Simulation summary

hybrid DFT (HSE06) predicts that LaRu<sub>2</sub>Zn<sub>2</sub>C (P4/mmm) has a calculated E<sub>gap</sub> of 0.00 eV.
SevenNet-l3i5 (machine-learned potential) predicts that Al<sub>3</sub>N<sub>2</sub>P (P3m1) (remark: without LO-TO splitting) has a highest Γ-point phonon frequency of 710 1/cm.
DFT (r2SCAN) predicts that WAl<sub>5</sub> (R32) (under uniaxial strain of +3.6% in the [1-100] direction) has a DOS near E<sub>F</sub> (about ±0.2 eV) of 0.238 states/eV per atom, an energy relative to the unstrained structure of 10.99 meV atom⁻¹ and an axial stress under uniaxial loading (tensile positive) of 6.091 GPa.
r²SCAN+D3(BJ)-ATM gives Na<sub>2</sub>H<sub>2</sub>ClF<sub>3</sub> (Pm) (remark: doubtful) a hole effective mass (harmonic mean over directions) of 1.798 mₑ.